Simulation summary

CdCuNaSiSe<sub>4</sub> (I-4) by r2SCAN+rVV10 -> bulk modulus 48 GPa
Rh<sub>4</sub>ZnO<sub>8</sub> (Imm2) by HSE06 -> atomic volume 12 Å^3/atom
chalcopyrite AlAgS<sub>2</sub>, substitutional Be on the Al site (BeAl) by r2SCAN+rVV10, against HSE06's band edges -> defect acceptor level above the valence band edge 0.62 eV, min(E<sub>T</sub> − E<sub>V</sub>, E<sub>C</sub> − E<sub>T</sub>) for the deepest defect level 0.62 eV
LiCa2CeSeS3 (Pnma) by r²SCAN -> bulk modulus 44 GPa
ordered CoSn<sub>0.5</sub>Ge<sub>0.5</sub> (P2<sub>1</sub>/c) by r²SCAN -> largest site-resolved magnetic moment 1.14 μB, magnetic polarization J 0.00 T, energy of the lowest non-ferromagnetic order relative to the ferromagnetic state -36 meV per magnetic atom
In<sub>2</sub>SeS<sub>2</sub> (R-3m) by r2SCAN+rVV10 -> mass per unit volume 5.31 g cm⁻³, formation energy with respect to competing phases 32 meV per atom, cohesive energy (E<sub>coh</sub>) 3.54 eV/atom
Zr2NiCuInSn (R3m) by LDA -> rigidity modulus 75 GPa, modulus of elasticity in tension 190 GPa
Ba6La3Cu6Ta3O25 (Pmm2) by r²SCAN (remark: the crystal is unstable) -> energy required to liberate one O<sub>2</sub> molecule 0.32 eV per molecule